Calculated properties

Calculations on NaTlO2 (sodium thallium oxide) (R3m, #160) with r2SCAN+rVV10 (remark: doubtful: it includes the strain energy of another functional's geometry) yield an E_form of -1.24 eV/atom.
Calculations on HfFe5 (F-43m) with optPBE-vdW yield a density of electronic states g(E) within roughly 0.2 eV on either side of the Fermi level of 0.823 states/eV per atom, a degree of spin polarisation around E_F of -22.69 % and a maximum local spin moment of 2.805 Bohr magnetons.
Calculations on K2BaSrI6 (potassium barium strontium iodide) (C2/m, #12) with B3LYP (remark: doubtful: it includes the strain energy of another functional's geometry) yield an enthalpy of mixing ΔH_mix from the Cmcm end members KSrI3 and KBaI3 of -0.201 meV atom⁻¹.
With r²SCAN, we obtain for InGa2Sb3 (indium gallium antimonide) (I-4m2, #119) a lattice parameter along the a axis of 4.435 Å, a lattice parameter c of 18.86 Å, a ρ of 5.548 g/cm^3, a mean distance to the closest neighbouring atom of 2.696 Å, a minimum first-shell coordination distance d_min of Ga of 2.674 Å and a d_max from Ga to its first coordination shell of 2.679 Å.
With evGW0@r2SCAN, we obtain for BaSr3S4 (barium strontium sulfide) (P4/mmm, #123) a calculated VBM–CBM gap of 4.05 eV.
With r²SCAN, we obtain for TaNb3AsBi3 (Pmm2, #25) (-2.4% uniaxial strain along [010]) a d_max from Ta to its first coordination shell of 2.852 Å and an avg. transverse strain ε_T of 1.011 %.
With r2SCAN+D4, we obtain for RbKNa2Se2 (P4mm) a relative permittivity ε_r (electronic contribution, averaged over directions) of 3.544, a long-wavelength refractive index n_∞ averaged over polarisation directions of 1.883 and a birefringence Δn (n_e − n_o) of -0.003.
Calculations on RuAsSe (P21/c, #14) with mBEEF (remark: doubtful: it includes the strain energy of another functional's geometry) yield an E_form of -0.44 eV/atom.